- Zn₃AuNiRhZr₃ (P3, trigonal): WC density of states within about 0.4 eV of the Fermi energy 0.653 states/eV per atom
- Al₄ScY₅ (110) (P4/mmm, tetragonal), 5.0 Å film: PET-MAD-S 1.6 (machine-learned potential) surface energy γ 1.15 J/m²
- Rh₂TiSi (I4/mmm, tetragonal), neutral Si_Rh defect, 32-atom cell, from the pure elements: DFT (r2SCAN) ΔEf 2.61 eV
- W₅V₂, film, in (001) orientation,, about 14 Å thick ({310} on the underlying cubic axes), with Mo for the outermost W: hybrid DFT (HSE06) calculated band gap 0.00 eV
- Sn₂In₂AuSb (R3̄m, rhombohedral), neutral Snᵢ defect, 24-atom cell: DFT (LDA) (remark: doubtful: the cells may differ in a second way, such as a distortion that only some of them made, so their differences needn't come from the stated change) density of states within about 0.4 eV of the Fermi energy 0.425 states/eV per atom
- BaIrGe (P4/nmm), As substituting for Ge, 1 in 16: PET-MAD-S 1.6 (machine-learned potential) ΔE_sub -0.19 eV
- Zn₂IrMgO₆ (R3, rhombohedral), neutral V_Ir defect, 40-atom cell, from the pure elements: rev-vdW-DF2 (remark: doubtful: it includes the strain energy of another functional's geometry) ΔEf 7.68 eV
- CdK₂GeS₄ (I4̄2m, tetragonal): DFT-PBEsol heat of formation -0.88 eV atom⁻¹
- RhPt2Zn3 (P4/mmm), (110) surface, 10.7 Å film: BEEF-vdW (remark: doubtful) density of states within about 0.2 eV of the Fermi energy 0.416 states/eV per atom
- CaSrGeS₄ (Fdd2, orthorhombic): DFT (LDA) electron band mass 0.64 mₑ
- AgCu2 (I4/mmm), (101) surface, 10.6 Å film: hybrid DFT (HSE06) (remark: doubtful: it includes the strain energy of another functional's geometry) surface energy γ 1.13 J/m²
- TiVO4 (C2/m), (001) surface, 18.5 Å film: DFT (r2SCAN) electron affinity 5.85 eV